formula; space group; system; functional; remark; result
single Si vacancy in the near-interface region of HfO2 on (001)-oriented Si; -; 0.3 Å into the Si from interface 2, the lower (001) face of Si against HfO2, at a site bonded to 2 O + 2 Si, Fermi level at the VBM of Si, against Si; HSE06; "one site in one model; not converged with the cell's size; not checked against measurements"; formation energy of the defect with charge q = -3 5.96 eV
reactant complex of the oxidative addition Rh(Me-amd)(CO) + SiH2Cl2 → RhH(Me-amd)(SiHCl2)(CO) in the gas phase; -; "singlet; Me-amd: N,N'-dimethylacetamidinate"; PBE0-D3(BJ)//ωB97X-D3(BJ); not checked against measurements; enthalpy relative to the separated reactants at 298 K -98.2 kJ/mol
decomposition of surface-bound N2O to surface-bound NO and N on Ru(0001) with 9.8 coadsorbed O atoms per nm²; -; in-plane cell area 1.02 nm²; harmonic transition-state theory on r2SCAN+rVV10//rev-vdW-DF2; "the same calculation in rev-vdW-DF2 missed its lab check on clean surfaces' barriers; the barrier may be too high, as the path starts above the reactants' lowest state"; "lg(k_fwd/s⁻¹) at 200 °C 2.6; lg(k_fwd/s⁻¹) at 300 °C 4.2; lg(k_fwd/s⁻¹) at 400 °C 5.4; log₁₀(k_−1/s⁻¹), reverse step, per site with θ = 1 for each reacting adsorbate, T = 300 °C -3.6; base-10 logarithm of the reaction probability per incident gas molecule at 300 °C, if not blocked by the layer -3.8"
alpha-As2Te3; C2/m; interstitial Pt; HSE06; -; "shortest Pt–As bond length, q = +3 2.46 angstrom; shortest Pt–As bond length, q = 0 2.47 angstrom"